DFT results

Zr5Ta3C4 in #8 / DFT (r2SCAN) / DOS within ~0.4 eV of E_F 0.541 states/eV per atom
NbAuAl2 in P4/mmm, neutral Al-on-Nb antisite, 32-atom cell / DFT (PBEsol) / DOS within ~0.4 eV of E_F 0.430 states/eV per atom
TiCr2Pt9 in #123 / DFT (r2SCAN) / DOS within ~0.4 eV of E_F 0.848 states/eV per atom / spin polarization P close to the Fermi level 44.37 % / maximum spin magnetic moment on a single atom 3.274 μ_B
ZrZnInAl in #47, Mg on the In site (Mg_{In}), 1 in 8 / BEEF-vdW / DOS within ~0.4 eV of E_F 0.288 states/eV per atom
Al in I4/mmm / rVV10 (remark: doubtful) / DOS within ~0.4 eV of E_F 0.381 states/eV per atom
UNiGa5 in #123 / DFT (r2SCAN) (remark: not the ground state) / DOS within ~0.4 eV of E_F 0.544 states/eV per atom / spin polarization P close to the Fermi level 21.67 % / maximum spin magnetic moment on a single atom 2.063 μ_B
ZrTi2Al5 in #12, neutral vacant Zr site (Va_{Zr}), 32-atom cell / HSE12 / DOS within ~0.4 eV of E_F 0.366 states/eV per atom
Au5AgGa2 in #140, Pd on the Ag site (Pd_{Ag}), 1 in 4 / hybrid DFT (HSE06) / DOS within ~0.4 eV of E_F 0.208 states/eV per atom
Sr2Cu3Ga4Ge in #115 / BEEF-vdW / DOS within ~0.4 eV of E_F 0.399 states/eV per atom
HgSb2 in #164, Bi on the Sb site (Bi_{Sb}), 8.33% Bi / DFT (PBEsol) / DOS within ~0.4 eV of E_F 0.393 states/eV per atom
Hf6PdAs2 in #157, neutral vacant As site (Va_{As}), 27-atom cell / HISS / DOS within ~0.4 eV of E_F 0.524 states/eV per atom
Be2Ru in #194, neutral vacant Be site (Va_{Be}) (site 1 of 2), 36-atom cell / M11-L / DOS within ~0.4 eV of E_F 0.672 states/eV per atom
A-site-ordered perovskite LuFe4Cu3O12, neutral vacant Fe site (Va_{Fe}), 40-atom cell / r²SCAN+rVV10 / DOS within ~0.4 eV of E_F 0.234 states/eV per atom / spin polarization P close to the Fermi level -19.10 % / total spin moment m_s of the cell 21.1 μ_B / maximum spin magnetic moment on a single atom 3.735 μ_B
Sr2AuZn4Sn3 in #21, Cd on the Zn site (Cd_{Zn}) (site 2 of 3), 1 in 12 / r²SCAN+rVV10 / DOS within ~0.4 eV of E_F 0.302 states/eV per atom
MoN in #156, Ti on the Mo site (Ti_{Mo}), 1 in 18 / hybrid DFT (HSE06) / DOS within ~0.4 eV of E_F 0.424 states/eV per atom
ZrSnPt3Se10 in #156, Bi on the Se site (Bi_{Se}) (site 7 of 10), 1 in 30 / rVV10 / DOS within ~0.4 eV of E_F 0.265 states/eV per atom
Y4Cu2ZnGa in #166, Pb on the Ga site (Pb_{Ga}), 1 in 4 / hybrid DFT (HSE06) / DOS within ~0.4 eV of E_F 0.535 states/eV per atom
ordered Zr0.5Ti0.5VSi4 in #1 / mBEEF / DOS within ~0.4 eV of E_F 0.434 states/eV per atom
TiTaC in #160, neutral antisite Ti on the Ta sublattice (Ti_{Ta}) (site 1 of 2), 24-atom cell / hybrid DFT (HSE06) / DOS within ~0.4 eV of E_F 0.435 states/eV per atom
Nb2MnIn in #123 / DFT (r2SCAN) / DOS within ~0.4 eV of E_F 0.663 states/eV per atom
AuSnSb in R3 / vdW-DF2 / DOS within ~0.4 eV of E_F 0.459 states/eV per atom
Ti2MnIr2CuGa2 in P-4m2, neutral Ir-on-Cu antisite, 32-atom cell / DFT (r2SCAN) / DOS within ~0.4 eV of E_F 0.338 states/eV per atom
Zr2C in #12 / HSEsol / DOS within ~0.4 eV of E_F 0.447 states/eV per atom
CoPt6Sn in P4/mmm, neutral Sn vacancy, 32-atom cell / DFT (PBEsol) / DOS within ~0.4 eV of E_F 1.063 states/eV per atom / total spin moment m_s of the cell 0.000 μ_B / maximum spin magnetic moment on a single atom 2.220 μ_B
Ca2Ir4InGe3 in C222, Cu substituting for Ge (5-fold site), 1 in 9 / DFT (r2SCAN) / DOS within ~0.4 eV of E_F 0.389 states/eV per atom
HfNi2ZnAl4 in #139 / TM / DOS within ~0.4 eV of E_F 0.381 states/eV per atom
inverse Heusler Mn2CoSb / r²SCAN+rVV10 (remark: doubtful: the run may have ended in a false, metastable or unconverged electronic or spin state) / DOS within ~0.4 eV of E_F 0.909 states/eV per atom / spin polarization P close to the Fermi level -66.90 % / maximum spin magnetic moment on a single atom 3.797 μ_B
Nb3Rh in Pm-3n, Sn substituting for Rh, 1 in 8 / DFT (LDA) / DOS within ~0.4 eV of E_F 0.930 states/eV per atom
Cu3Mo2O9 in #2, Cr on the Mo site (Cr_{Mo}) (site 2 of 2), 1 in 4 / DFT (PBEsol) (remark: doubtful: the moment doesn't fit the electron count, so bands are partly filled on this k-mesh) / DOS within ~0.4 eV of E_F 0.237 states/eV per atom / spin polarization P close to the Fermi level 13.90 % / total spin moment m_s of the cell 3.838 μ_B / maximum spin magnetic moment on a single atom 0.526 μ_B
RhAg2In in #123, neutral antisite In on the Rh sublattice (In_{Rh}), 32-atom cell / vdW-DF / DOS within ~0.4 eV of E_F 0.376 states/eV per atom
CaPt4Ga6 in #187 / GAM / DOS within ~0.4 eV of E_F 0.371 states/eV per atom
LaAg9Zn3 in #2, Mg on the Ag site (Mg_{Ag}) (10-fold site), 1 in 18 / N12 / DOS within ~0.4 eV of E_F 0.436 states/eV per atom